Formula; System; Theory; Remark; Result
amorphous ternary oxide containing gallium and zinc in a mole ratio of 5 to 1; "O atom (of a hydroxyl; neighbours Ga at 1.90 Å (which has 4 O), Ga at 2.01 Å (5 O); H at 1.001 Å; 1.0 Å from the defect) at interstitial H (charge -1; as a hydroxyl; nearest metals Ga at 2.3 Å, Ga at 2.4 Å, Ga at 2.6 Å, Zn at 2.7 Å and Ga at 3.1 Å)"; LAK on r2SCAN geometries; "such values missed their lab check; a learned potential made the glass; metals trap two of the electrons"; "¹⁷O quadrupole coupling C_Q (eQV_zz/h) 5.89 MHz; electric-field-gradient (EFG) asymmetry η 0.54"
amorphous InGaZnO_x (In/Ga/Zn molar ratio 1/2/1); "O atom (bonded to 2 Ga and 1 Zn; 2.93 Å from the defect) at an O vacancy (charge +2; the missing O was bonded to 2 Ga and 1 Zn; nearest metals Zn at 2.1 Å, Ga at 2.3 Å, Ga at 2.9 Å, Ga at 3.0 Å and Zn at 3.7 Å)"; DFT-r2SCAN; "such values missed their lab check; a learned potential made the glass"; "¹⁷O quadrupole coupling C_Q (eQV_zz/h) 5.14 MHz; electric-field-gradient (EFG) asymmetry η 0.52"
amorphous ternary oxide containing indium and gallium in a mole ratio of 2 to 1; "O atom (neighbours Ga at 1.84 Å (which has 4 O), In at 2.12 Å (6 O), In at 2.15 Å (5 O); 3.04 Å from the defect) at interstitial H (charge -1; as H on metal; nearest metals In at 1.7 Å, In at 2.7 Å, In at 2.9 Å, In at 3.3 Å and In at 3.4 Å)"; LAK on r2SCAN geometries; "such values missed their lab check; a learned potential made the glass; usually not the lowest form at this charge; includes a lasting rearrangement of the glass"; "¹⁷O quadrupole coupling C_Q (eQV_zz/h) 4.51 MHz; electric-field-gradient (EFG) asymmetry η 0.52"
amorphous InGaZnO_x (In/Ga/Zn molar ratio 2/3/1); "O atom (bonded to 2 In and 2 Ga; 3.19 Å from the defect) at an O vacancy (charge +2; the missing O was bonded to 2 In and 1 Ga; nearest metals In at 2.1 Å, In at 2.4 Å, Ga at 2.8 Å, Ga at 3.1 Å and Zn at 3.3 Å)"; HSE06 on r2SCAN geometries; "such values missed their lab check; a learned potential made the glass; includes a lasting rearrangement of the glass"; ¹⁷O quadrupole coupling C_Q (eQV_zz/h) 4.23 MHz
amorphous ternary oxide containing indium and zinc in a mole ratio of 2 to 1; "O atom (bonded to 1 In and 2 Zn; to 2 In and 2 Zn without the defect; 2.91 Å from the defect) at an O vacancy (charge +2; the missing O was bonded to 3 In; nearest metals In at 2.0 Å, In at 2.3 Å, Zn at 3.3 Å, In at 3.3 Å and In at 3.6 Å)"; DFT-r2SCAN; "such values missed their lab check; a learned potential made the glass; the structure isn't a minimum in HSE06; includes a lasting rearrangement of the glass"; "¹⁷O quadrupole coupling C_Q (eQV_zz/h) 4.55 MHz; electric-field-gradient (EFG) asymmetry η 0.62"
amorphous ternary oxide containing indium and gallium in a mole ratio of 1 to 2; O atom (bonded to 2 In and 1 Ga at 1.91 to 2.23 Å), no defects, quench #7; DFT-r2SCAN; "such values missed their lab check; a learned potential made the glass"; "¹⁷O quadrupole coupling C_Q (eQV_zz/h) -2.65 MHz; electric-field-gradient (EFG) asymmetry η 0.71"
amorphous ternary oxide containing indium and gallium in a mole ratio of 1 to 5; "O atom (bonded to 1 In and 2 Ga; 3.85 Å from the defect) at interstitial H (charge +1; as a hydroxyl; nearest metals Ga at 2.3 Å, Ga at 2.5 Å, In at 2.5 Å, Ga at 2.6 Å and Ga at 3.0 Å)"; HSE06 on r2SCAN geometries; "such values missed their lab check; a learned potential made the glass"; ¹⁷O quadrupole coupling C_Q (eQV_zz/h) 5.09 MHz
amorphous ternary oxide containing indium and zinc in a mole ratio of 1 to 1; "O atom (bonded to 4 In; 2.93 Å from the defect) at interstitial H (charge -1; as H on metal; nearest metals In at 1.8 Å, In at 2.7 Å, Zn at 2.9 Å, In at 2.9 Å and Zn at 3.5 Å)"; DFT-r2SCAN; "such values missed their lab check; a learned potential made the glass; the structure isn't a minimum in HSE06; usually not the lowest form at this charge"; "¹⁷O quadrupole coupling C_Q (eQV_zz/h) 1.77 MHz; electric-field-gradient (EFG) asymmetry η 0.38"
amorphous Ga-Zn oxide (Ga:Zn = 1:1); "O atom (bonded to 1 Ga and 2 Zn; 3.54 Å from the defect) at an O vacancy holding one H (charge -1; as H on metal; the missing O was bonded to 2 Ga and 1 Zn; nearest metals Ga at 1.7 Å, Ga at 2.0 Å, Zn at 2.2 Å, Ga at 3.6 Å and Ga at 3.6 Å)"; LAK on r2SCAN geometries; "such values missed their lab check; a learned potential made the glass; metals trap two of the electrons"; ¹⁷O quadrupole coupling C_Q (eQV_zz/h) 4.34 MHz
amorphous ternary oxide containing indium and gallium in a mole ratio of 1 to 1; O atom (bonded to 1 In and 2 Ga at 1.90 to 2.30 Å), no defects, quench #8; HSE06 on r2SCAN geometries; "such values missed their lab check; a learned potential made the glass"; ¹⁷O quadrupole coupling C_Q (eQV_zz/h) 5.31 MHz
amorphous InGaZnO_x (In/Ga/Zn molar ratio 3/2/1); O atom (bonded to 3 In at 2.08 to 2.15 Å), no defects, quench #6; HSE06 on r2SCAN geometries; "such values missed their lab check; a learned potential made the glass"; ¹⁷O quadrupole coupling C_Q (eQV_zz/h) 5.33 MHz
amorphous ternary oxide containing indium and zinc in a mole ratio of 1 to 5; O atom (bonded to 4 Zn at 1.93 to 2.05 Å), no defects, quench #3; DFT-r2SCAN; "such values missed their lab check; a learned potential made the glass"; "¹⁷O quadrupole coupling C_Q (eQV_zz/h) -0.88 MHz; electric-field-gradient (EFG) asymmetry η 0.41"
amorphous ternary oxide containing indium and zinc in a mole ratio of 1 to 2; "O atom (bonded to 4 Zn; 3.81 Å from the defect) at interstitial H (charge -1; as a hydroxyl; nearest metals Zn at 2.2 Å, In at 2.5 Å, Zn at 2.5 Å, Zn at 2.6 Å and Zn at 2.7 Å)"; LAK on r2SCAN geometries; "such values missed their lab check; a learned potential made the glass; it may ionize in a larger cell; metals trap two of the electrons, and in HSE06 such forms are almost never as stable as charge +1; includes a lasting rearrangement of the glass"; ¹⁷O quadrupole coupling C_Q (eQV_zz/h) -1.98 MHz
amorphous ternary oxide containing gallium and zinc in a mole ratio of 2 to 1; "O atom (bonded to 3 Ga and 1 Zn; to 2 Ga and 1 Zn without the defect; 3.96 Å from the defect) at interstitial H (charge +1; as a hydroxyl; nearest metals Zn at 2.4 Å, Ga at 2.4 Å, Ga at 2.6 Å, Zn at 2.6 Å and Ga at 2.8 Å)"; DFT-r2SCAN; "such values missed their lab check; a learned potential made the glass; includes a lasting rearrangement of the glass"; "¹⁷O quadrupole coupling C_Q (eQV_zz/h) -2.60 MHz; electric-field-gradient (EFG) asymmetry η 0.78"
InGaZnO₄ in the amorphous phase; "O atom (bonded to 2 In and 2 Ga; 3.30 Å from the defect) at an O vacancy with one H 2.3 Å away (charge +1; as H on metal; the missing O was bonded to 1 In, 1 Ga and 2 Zn; the metals nearest to the vacant site are Ga at 2.0 Å, Zn at 2.2 Å, Zn at 2.4 Å, In at 3.0 Å and Ga at 3.1 Å)"; HSE06 on r2SCAN geometries; "such values missed their lab check; a learned potential made the glass; the sign means little, as η is near 1"; ¹⁷O quadrupole coupling C_Q (eQV_zz/h) 3.24 MHz